Calculated properties

Crystal, System, Method, Remark, "Energy of solution of Lu from cubic bixbyite Lu₂O₃, releasing monoclinic HfO₂ [eV per Lu]"
vacuum-separated Hf₀.₅Zr₀.₅O₂ (100) slab containing 6 cation planes and constructed from the non-centrosymmetric orthorhombic structure (space group Pca2_1), "c the polar axis, planes alternately Hf and Zr, 1×2 in-plane supercell, bare, 2 Hf replaced by Lu and 1 missing O per 51 Å² cell, dopants in the middle layers", PBEsol on r²SCAN+rVV10 geometries, not checked against measurements; includes a rearrangement of a face, 0.448